rhombohedral As3 In5 Sb2 in R3m, #160
functional: HISS
cell volume per atom: 30.4 Å³ per atom